Computed values

DFT-PBEsol run on molybdenum in Im-3m, no. 229, under isotropic tensile stress finished: hydrostatic tensile stress at a mean linear strain of 0.8% = 6.36 GPa, hydrostatic tensile stress at a mean linear strain of 2% = 14.6 GPa, hydrostatic tensile stress at a mean linear strain of 4% = 25.6 GPa
optB88-vdW//rev-vdW-DF2 run on reaction Ir(acac)(CO)2(g) + 19/2 O3(g) → Ir(s) + 3 CO2(g) + 4 CO(g) + 19/2 O2(g) + 7/2 H2O(g), acac: acetylacetonate (remark: this method missed its lab check, putting depositions too far uphill) finished: ZPE-uncorrected reaction energy (electronic energies only) = -28.78 eV, reaction Gibbs energy at 200 °C with all gaseous species at partial pressures of 1 bar = -35.58 eV, reaction Gibbs energy at 300 °C with all gaseous species at partial pressures of 1 bar = -36.97 eV, reaction Gibbs energy at 400 °C with all gaseous species at partial pressures of 1 bar = -38.33 eV
r2SCAN+rVV10 run on GeH4 on the 2×1 reconstructed Si(100) surface terminated by one F per dimer atom, not dissociated, surface concentration 0.85E14 cm-2 finished: Bader charge on the adsorbate (net, positive for electron loss) = 0.04 e, vacuum-level change caused by the adsorbate = -0.12 eV
rev-vdW-DF2 run on clean c-TaN(100) substrate, distorted, after MoOCl4 adsorption, coverage 0.65 per nm², reacted: split into MoCl4 (on N and Ta) and O (on Ta), 1 Mo-O bond opened (remark: the same calculation in r2SCAN+rVV10 missed its lab check; the thin slab distorts; the surface is metastable, as it has a lower form; other products may be lower) finished: reactive chemisorption energy, gas-phase reference (negative = exothermic) = -6.81 eV
r2SCAN-D4//ωB97X-D3(BJ) run on gas-phase dissociation IrCp(CO)(OH2) → IrCp(OH2) + CO (remark: not checked against measurements; a ground state's spin is unsure) finished: 0 K bond dissociation energy = 3.14 eV
HSE06 on r2SCAN geometries run on amorphous InGaO_x (In/Ga = 3/1), In atom (bonded to 6 O; 3.47 Å from the defect) at interstitial H (charge +1; as a hydroxyl; nearest metals Ga at 2.4 Å, In at 2.5 Å, Ga at 2.5 Å, In at 2.5 Å and In at 2.6 Å) (remark: such values missed their lab check, which had only other elements; a learned potential made the glass; the structure isn't a minimum in HSE06) finished: ¹¹⁵In C_Q = -164 MHz
r2SCAN on r2SCAN+rVV10 geometries run on H_fcc/Ru(0001) at θ_H = 1, C atom (bonded to 2 H, N and C) of intact adsorbed BuNH2, θ = 0.99 nm⁻² finished: ground-state QTAIM charge of C = 0.35 e
rev-vdW-DF2 run on Al(CH3)Cl2/Rh(111) (remark: this method missed its lab check on binding energies) finished: Gibbs free energy change on adsorption (harmonic) at 200 °C and 10 Pa = -0.75 eV, Gibbs free energy change on adsorption (harmonic) at 300 °C and 10 Pa = -0.49 eV, Gibbs free energy change on adsorption (harmonic) at 400 °C and 10 Pa = -0.24 eV
ωB97M-V/SMD//B3LYP-D4 with no outer waters and a literature proton hydration energy run on aqueous H⁺ dissociation ([CdF2(H2O)4] = [CdF2(OH)(H2O)]⁻ + 2 H2O + H⁺) (remark: this method missed its lab check; the method's mean absolute error on like measurements is 4.1 log units) finished: dissociation constant (pKa, 25 °C) = 9.3, standard-state reaction Gibbs free energy (25 °C) = 53.3 kJ/mol
LAK ΔSCF on r2SCAN geometries run on amorphous 3:1:1 indium-gallium-zinc oxide, Ga atom (neighbours O at 1.85, 1.85 and 1.86 Å; H at 1.59 Å; nearest metal Ga at 3.22 Å; 1.59 Å from the defect) at an O vacancy holding one H (charge +1; as H on metal; the missing O was bonded to 2 In, 1 Ga and 1 Zn; nearest metals Ga at 1.9 Å, In at 2.4 Å, In at 2.5 Å, Zn at 2.6 Å and In at 3.4 Å) (remark: not checked against measurements; a learned potential made the glass; without the cell's charged background, about 0.2 eV higher per unit of positive charge) finished: Ga 2p core-level binding energy shift relative to the Ga average in the defect-free film = 0.02 eV
PBE0-D3(BJ)//ωB97X-D3(BJ) run on the gas-phase dissociation AsH2(OtBu) → AsH2 + OtBu (remark: not checked against measurements) finished: 0 K bond dissociation energy = 2.67 eV
hybrid DFT (HSE06) run on N on O's site in amorphous In-Ga-Zn oxide (In:Ga:Zn = 1:3:2), at an O site originally bonded to Ga at 1.87 Å, Ga at 1.87 Å, Ga at 1.88 Å (remark: a learned potential made the glass; not checked against measurements, and a related check on crystals missed; one site in one model) finished: O-vacancy filling reaction energy vs. ½N2 (q_empty = 0, q_filled = -1, E_F at CBM, favorable below zero) = -1.02 eV, O-vacancy filling reaction energy vs. ½N2 (q_empty = +2, q_filled = -1, E_F at CBM, favorable below zero) = -2.23 eV